Be3ZnSe4 (I-42m); r2SCAN+rVV10; volume: 18 Å³/atom
Ba3Co3O8 (P-3m1); r2SCAN+U; volume: 15 Å³/atom